Computed values

Crystal & Symmetry & Theory & D(E) averaged from about 0.2 eV below to about 0.2 eV above E_F [states/eV per atom] \\
\hline
Ni2PI & Cm & PBE & 0.666 \\